DFT results

compound; symmetry; system; theory; remark; result
aqueous cleavage of the Si-O bond of SiF3-OSi(CH3)3 (a cluster model of a silylated oxide or low-k film) by H3PO4; -; 3 further explicit waters, etchant at 1 mol/L, associative path; PBE0-D3(BJ)/SMD//B3LYP-D4; "this method missed its lab check; the change with temperature is unreliable"; "log10(k_Eyring/s⁻¹) per bond at 80 °C with 1 mol/L etchant 2.8; log10(k_Eyring/s⁻¹) per bond at 160 °C with 1 mol/L etchant 2.5"
OH-terminated amorphous SiO2 (4.1 OH nm⁻²); -; reaction O-H* + MoOF4 → O-MoOF3* + HF, 1.45 nm² cell; ωB97M-V//r²SCAN+rVV10; "r2SCAN+rVV10 missed its lab check on barriers; one patch of a glass that a learned potential made; the slab has a lower form"; "barrier height measured from the adsorbed state 0.60 eV; energy of the transition state with respect to the separated reactants -0.43 eV"
the first transition state in the aqueous oxidation of the Si-Si bond of Si(AsH2)(SiH3)(OH)-SiH3 (a cluster model of silicon with arsenic) by H2O2; -; "3 further explicit waters, etchant at 1 mol/L, multistep oxidation; at this point: Si-O forms and H transfer"; B3LYP-D4/C-PCM; -; "Si–Si distance to the leaving group 2.358 angstrom; unsigned wavenumber of the imaginary mode 430 cm-1; r(Si–O, forming) 2.002 angstrom; angle between the forming bond and the leaving-group bond 86 °"
gaseous MoOCl⁺; -; triplet, cation of: chlorooxomolybdenum; ωB97X-D3(BJ); -; "Hirshfeld charge of the molybdenum atom 1.19 e; Hirshfeld charge of the oxygen atom -0.15 e; Hirshfeld charge of the chlorine atom -0.04 e; Hirshfeld spin population on the Mo atom 1.95; Hirshfeld spin population on the O atom -0.08; Hirshfeld spin population on the Cl atom 0.14"
monoclinic La2C2Cl; C2/c; r2SCAN structure, axes b < c < a; LAK + Boltzmann transport with a constant relaxation time; "the same calculation in r2SCAN missed its lab check on Hall coefficients for a constant mean free path; the mean Hall coefficient's sign depends on the scattering that is assumed; so anisotropic that a polycrystal's value can lie far from the mean; numerically unsure, as it hardly conducts in one direction"; orientationally averaged weak-field ordinary Hall coefficient at 295 K -7.60 ×10⁻¹⁰ m³/C
hexagonal TiB2 (titanium diboride); P6/mmm; Ru diffusion by exchange with a vacancy, on Ti's site, paired with a vacancy of Ti; optB86b-vdW on r²SCAN geometries; "not checked against measurements; activation energies built on it missed their lab check"; "in-plane migration barrier, (001) plane 5.68 eV; upper bound on the 3D migration barrier 8.86 eV; highest transition-state energy among the impurity hops, referenced to the ground-state impurity–vacancy complex 5.42 eV"
SiHCl3 on the fully Si–H terminated Si(111) surface; -; coverage 0.87 per nm², intact; r²SCAN+rVV10; -; "smallest interatomic distance between non-bonded adsorbate Cl and surface H atoms 3.13 angstrom; largest change in Si–Cl bond distance upon adsorption 0.001 angstrom; largest change in Si–H bond distance upon adsorption 0.000 angstrom"
the aqueous equilibrium [TeOF4(OH)]⁻ ⇌ [TeO2F4]²⁻ + H⁺; -; -; DLPNO-CCSD(T)/CBS//B3LYP-D4 plus ωB97M-V/SMD solvation with no outer waters and a literature proton hydration energy; "the same calculation in ωB97M-V/SMD missed its lab check; the method's mean absolute error on like measurements is 4.4 log units"; acidity constant pK_a at 25 °C 8.7
N_Se in free-standing monolayer 2H-WSe2 under 2% biaxial compressive strain; -; -; rev-vdW-DF2; such values missed their lab check; "E(+/0) - E_VBM -0.36 eV; E_CBM - E(+/0) 1.90 eV; defect level ε(+1/0) with respect to the vacuum level -5.59 eV; E(0/-) - E_VBM 0.57 eV; E_CBM - E(0/-) 0.98 eV; defect level ε(0/-1) with respect to the vacuum level -4.67 eV"
amorphous multicomponent oxide with In, Ga and Zn cations in a mole ratio of 1:1:2; -; "In atom (bonded to 6 O; 3.55 Å from the defect) at an O vacancy holding two H (charge +2; as one H on metal and a hydroxyl; the missing O was bonded to 2 In and 2 Zn; nearest metals In at 2.0 Å, Zn at 2.5 Å, In at 2.8 Å, Zn at 3.1 Å and Zn at 3.5 Å)"; HSE06 on r²SCAN geometries; "such values missed their lab check, which had only other elements; a learned potential made the glass"; quadrupole coupling constant C_Q of ¹¹⁵In -188 MHz
Ir/Ir(111), single adatom at an A-type step with alternating Ir and Co edge atoms; -; -; r²SCAN+rVV10; "this method missed its lab check on metal adatoms; the adatom is metastable, as it's lower once it enters or rearranges the surface; the added element's arrangement is assumed"; adatom adsorption energy at the lower step edge, referenced to the isolated atom (negative if bound) -7.037 eV
reaction 1/2 [NiCl2]2(g) + 3 SiH4(g) → NiSi2(s) + SiCl2(g) + 6 H2(g); -; -; RPBE//rev-vdW-DF2; this method missed its lab check, putting depositions too far uphill; "electronic energy of reaction -1.67 eV; free energy change of the reaction at 200 °C, 1 bar of each gas -3.56 eV; free energy change of the reaction at 300 °C, 1 bar of each gas -3.91 eV; free energy change of the reaction at 400 °C, 1 bar of each gas -4.27 eV"